Calculated properties

Compound	System	Functional	Remark	Isotropic ¹¹⁵In HFCC [MHz]	¹¹⁵In A-tensor principal value (smallest by absolute value) [MHz]	Middle eigenvalue of the In-115 hyperfine matrix (ordered by magnitude) [MHz]	A$_{max}$(¹¹⁵In) (hyperfine principal value of largest magnitude) [MHz]
InGaZnO$_4$ (amorphous, low density, 5.53 g/cm³)	In atom (neighbours O at 2.10, 2.11, 2.11, 2.19 and 2.21 Å; nearest metal Ga at 3.12 Å; 5.01 Å from the defect) at an O vacancy (charge +1; the missing O was bonded to 3 In and 1 Ga; nearest metals In at 1.7 Å, Ga at 2.0 Å, In at 2.5 Å, In at 2.5 Å and Zn at 3.3 Å)	LAK on r2SCAN geometries	not checked against measurements; a learned potential made the glass; the isotropic part lacks core polarization; this form is never the stable one in HSE06	125	122	122	132